Calculated properties

compound  system  method  remark  thermochemical threshold energy at 0 K [eV]
gas-phase negative ion formation via e⁻ + CrOF3 → CrF3⁻ + O  -  PBE0-D3(BJ)//ωB97X-D3(BJ)  not checked against measurements  1.22
gas-phase electron-impact dissociative ionization ZnClI + e⁻ → Cl⁺ + ZnI + 2e⁻  -  CCSD(T)//ωB97X-D3(BJ)  not checked against measurements  17.29
electron-attachment-induced cleavage of vapor-phase FNO2 into neutral FNO and the atomic oxygen anion  -  PBE0-D3(BJ)//ωB97X-D3(BJ)  not checked against measurements  1.76
fragmentation of gaseous WF(NH2) into WF and NH2⁻ upon electron capture  -  r2SCAN-D4//ωB97X-D3(BJ)  not checked against measurements; a ground state's spin is unsure  3.48
gas-phase dissociative electron attachment e⁻ + TaEtCl2 → TaCl2 + C2H5⁻  -  B2GP-PLYP-D3(BJ)//ωB97X-D3(BJ)  not checked against measurements; a ground state's spin is unsure  3.22
the gas-phase dissociative electron attachment e⁻ + Sn(SH) → Sn + SH⁻  -  PBE0-D3(BJ)//ωB97X-D3(BJ)  not checked against measurements; an atom's spin-orbit lowering may be too small  0.83
electron-induced dipolar dissociation of gaseous SiCl(OH)2 into SiCl(OH)⁺ and OH⁻  -  CCSD(T)//ωB97X-D3(BJ)  not checked against measurements  11.09
gas-phase dissociative electron attachment e⁻ + Hf(OMe)4(PH3) → Hf(OMe)3(PH3) + OCH3⁻  -  B2GP-PLYP-D3(BJ)//ωB97X-D3(BJ)  not checked against measurements  3.60
gas-phase dissociative electron attachment e⁻ + SnMe2Br → SnMeBr + CH3⁻  -  PBE0-D3(BJ)//ωB97X-D3(BJ)  not checked against measurements  1.47
dissociative electron attachment to gas-phase Cu(O2CH) giving Cu⁻ + O2CH  -  B2GP-PLYP-D3(BJ)//ωB97X-D3(BJ)  not checked against measurements  2.64
the gas-phase dissociative electron attachment e⁻ + SnBrI3 → SnBrI2 + I⁻  -  PBE0-D3(BJ)//ωB97X-D3(BJ)  not checked against measurements  -0.69
fragmentation of gaseous Sn(SH)3 into Sn(SH)2 and SH⁻ upon electron capture  -  r2SCAN-D4//ωB97X-D3(BJ)  not checked against measurements  -0.85
TeI3⁺ + I + 2e⁻ channel in electron ionization of gaseous TeI4  -  CCSD(T)//ωB97X-D3(BJ)  not checked against measurements  8.20
gas-phase ion-pair formation e⁻ + Ru(allyl)Br → Ru(allyl)⁺ + Br⁻ + e⁻  -  CCSD(T)//ωB97X-D3(BJ)  not checked against measurements  6.96
dissociative ionization of gaseous C2F5Br to CF2Br⁺ + CF3 + 2e⁻ by electron impact  parent molecule: bromopentafluoroethane  B2GP-PLYP-D3(BJ)//ωB97X-D3(BJ)  this method's mean absolute error is over its lab check's limit  12.16
gas-phase ion-pair formation e⁻ + RuMe3 → RuMe2⁺ + CH3⁻ + e⁻  -  PBE0-D3(BJ)//ωB97X-D3(BJ)  not checked against measurements  9.74
the gas-phase dissociative ionization e⁻ + SnF(dmamp) → SnF + dmamp⁺ (rearranged) + 2 e⁻  dmamp: 1-dimethylamino-2-methyl-2-propoxo  B2GP-PLYP-D3(BJ)//ωB97X-D3(BJ)  not checked against measurements  9.07
the gas-phase ion-pair formation e⁻ + InCl2(NEtMe) → InCl2⁻ + NEtMe⁺ (rearranged) + e⁻  -  r2SCAN-D4//ωB97X-D3(BJ)  not checked against measurements  4.26
gas-phase dissociative attachment (e + BCl(NH2) → NH2 + BCl⁻)  -  ωB97M-V//ωB97X-D3(BJ)  not checked against measurements  4.11
gas-phase dissociative ionization e⁻ + ZnMe(SH) → Zn(SH)⁺ + CH3 + 2 e⁻  -  ωB97M-V//ωB97X-D3(BJ)  not checked against measurements  11.27
dissociative electron ionisation of isolated HfF4(C2H4) (products: HfF4, C2H4⁺, 2 e⁻)  -  r2SCAN-D4//ωB97X-D3(BJ)  not checked against measurements  10.53
the gas-phase dissociative electron attachment e⁻ + GeMe3(SiMe3) → GeMe3 + SiMe3⁻  -  r2SCAN-D4//ωB97X-D3(BJ)  not checked against measurements  2.34
the gas-phase dissociative electron attachment e⁻ + CF3CO → CF2CO⁻ (rearranged) + F  parent molecule: trifluoroacetyl radical  r2SCAN-D4//ωB97X-D3(BJ)  not checked against measurements  2.51
gas-phase dissociative electron attachment e⁻ + SiF3(dmae) → SiF3 + dmae⁻  dmae: 2-dimethylaminoethoxo  ωB97M-V//ωB97X-D3(BJ)  not checked against measurements  3.91
gas-phase dissociative ionization e⁻ + Ta(NEt)I3 → TaI3 + NEt⁺ (rearranged) + 2 e⁻  -  B2GP-PLYP-D3(BJ)//ωB97X-D3(BJ)  not checked against measurements; a ground state's spin is unsure  13.65
the gas-phase ion-pair formation e⁻ + ZnMeEt → ZnEt⁺ + CH3⁻ + e⁻  -  r2SCAN-D4//ωB97X-D3(BJ)  not checked against measurements  10.08
gas-phase negative ion formation via e⁻ + TeOF → TeF⁻ + O  -  PBE0-D3(BJ)//ωB97X-D3(BJ)  not checked against measurements  1.76
gas-phase dissociative ionization e⁻ + IrCp(CO)(PMe3) → IrCp(PMe3)⁺ + CO + 2 e⁻  -  r2SCAN-D4//ωB97X-D3(BJ)  not checked against measurements  9.20
the gas-phase dissociative ionization e⁻ + InMe(iBu) → In(iBu) + CH3⁺ + 2 e⁻  -  PBE0-D3(BJ)//ωB97X-D3(BJ)  not checked against measurements  11.16
gas-phase dissociative electron attachment e⁻ + Mo(EtCp)(CO)(NO) → Mo(EtCp)(NO)⁻ + CO  -  B2GP-PLYP-D3(BJ)//ωB97X-D3(BJ)  not checked against measurements; the double hybrid and the other functionals disagree; spin-contaminated  1.78
gas-phase ion-pair formation e⁻ + Rh(OMe) → Rh⁺ + OCH3⁻ + e⁻  -  ωB97M-V//ωB97X-D3(BJ)  not checked against measurements; an atom's spin-orbit lowering may be too small  8.32
the gas-phase dissociative ionization e⁻ + GeMe2Et → GeMeEt + CH3⁺ + 2 e⁻  -  B2GP-PLYP-D3(BJ)//ωB97X-D3(BJ)  not checked against measurements  11.82